Simulation summary

Crystal	Space group	expt.	Theory	Result
Na2HBO2	Cmcm	-	r²SCAN shifted to the HSE06 gap	refractive index at 589 nm (along a) 1.59; refractive index at 589 nm (along b) 1.60; refractive index at 589 nm (along c) 1.52
BiPdCe	F$\bar{4}$3m	-	r²SCAN+rVV10	bulk modulus 81 GPa
SnZn$_2$Rh$_4$Zr	P4/mmm	-	DFT-r2SCAN	states at the Fermi level per eV per atom of its element (Zr 4d) 0.16; states at the Fermi level per eV per atom of its element (Rh 4d) 0.20; states at the Fermi level per eV per atom of its element (Zn 3d) 0.004; states at the Fermi level per eV per atom of its element (Sn 5s) 0.034; states at the Fermi level per eV per atom of its element (Sn 5p) 0.18
UNa$_3$I$_2$Br$_6$	C2/m	-	r²SCAN+U shifted to the HSE06 gap	refractive index at long wavelengths 2.02; electronic permittivity 4.10; refractive index at 589 nm 1.92; birefringence at long wavelengths 0.120; birefringence at 589 nm 0.825; onset of direct absorption at 1 per μm 1.61 eV
La$_4$PTeS$_2$	P2/m	-	r²SCAN+rVV10	bulk modulus 76 GPa
CuPd$_3$Ca$_2$As$_4$	P$\bar{4}$m2	-	DFT-r2SCAN	plasma frequency 4.03 eV; rms Fermi velocity 6.21 ×10⁵ m/s; resistivity times mean free path 19.8 ×10⁻¹⁶ Ω m²; lowest plasma frequency 3.12 eV; highest plasma frequency 4.41 eV; resistivity times mean free path along best axis 16.3 ×10⁻¹⁶ Ω m²
Mn$_4$PbS$_8$	R$\bar{3}$m	-	DFT-r2SCAN	net moment 1.08 μB/atom
Ga$_2$Pd$_4$La$_2$Ca	C2/m	-	DFT-r2SCAN	permittivity at 633 nm (ε1) -5.2; permittivity at 633 nm (ε2) 13
ZnBiAg$_2$F$_8$	P2/m	-	DFT-r2SCAN	bulk modulus 35 GPa
Ga$_2$Bi$_2$Cs$_2$O$_7$	P$\bar{3}$m1	-	DFT-r2SCAN	mean electron mass 0.88 m_e
Na2CrZr2Se6	C2/m	-	DFT-r2SCAN	Neel temperature 11 K; mean field temperature 19 K; Curie Weiss temperature 0.58 K
Sb$_2$Se$_3$ (antimony selenide)	R$\bar{3}$c	Sb2Se3 (Pnma): refractive index = 4.939 (at 800 nm, crystalline state, ellipsometry), refractive index = 4.05 (at 1550 nm, crystalline state, ellipsometry)	r²SCAN+rVV10 shifted to the HSE06 gap	refractive index at 589 nm (across c) 5.14; refractive index at 589 nm (along c) 5.39